Calculations on rhombohedral CsSbSTe (R3m) with GGA-PBEsol yield a ΔHf of -0.61 eV/atom.